The reaction AlCl3(g) → AlCl2* + Cl* (dissociative adsorption; AlCl2 goes to the Si atom and Cl to the C atom) at an atom of a step's edge and a top atom bonded to it (bare Si and bare C) on otherwise H-covered 4H-SiC(000-1) with bilayer steps (2.62 nm² cell) was studied in rev-vdW-DF2//r2SCAN+rVV10 (remark: r2SCAN+rVV10 missed its lab check on barriers), where its activation barrier from the adsorbed state equals 2.75 eV, its apparent barrier referenced to separated reactants equals -0.37 eV and its barrier for the reverse reaction equals 0.69 eV.
The reaction SiH2(g) + Cl* → SiH2Cl* (insertion in a surface bond) at a surface Si atom on chlorine-passivated silicon (001) surface with 2×1 periodicity (surface cell area 2.36 nm²) was studied in r2SCAN+rVV10 (remark: not checked against measurements; no saddle was found), where its ΔE‡ (from the start of the path) equals 0.00 eV.
Within ωB97M-V//r2SCAN+rVV10, the reaction aniline → NHPh* + H* (by N-H scission, opening one of the surface's Si-O bonds) on SiOCH, modeled as methylated amorphous SiO₂ with 2.8 Si-CH₃ and 1.4 OH per nm² (1.45 nm² surface unit cell) (remark: r2SCAN+rVV10 missed its lab check on barriers; one patch of a glass that a learned potential made; the slab may have a lower form) is found to have an Ea from the adsorbed state of 1.52 eV and a transition-state energy referenced to the reactants at infinite separation of 0.53 eV.
Within ωB97M-V//r2SCAN+rVV10 with a CCSD(T) cluster correction, the reaction P(SiH3)3(g) + Cl* → P(SiH3)2* + SiH3Cl(g) (exchange with a surface group; the two bonds swap partners) at a surface Ge atom on chlorine-passivated germanium (001) surface with 2×1 periodicity (surface cell area 2.56 nm²) (remark: not checked against measurements) is found to have an activation barrier from the adsorbed state of 0.59 eV, an apparent barrier referenced to separated reactants of 0.11 eV, a ΔE‡_rev (adsorbed products) of 0.97 eV and an overall energy barrier including desorption (largest rise from any state to a later one) of 0.59 eV.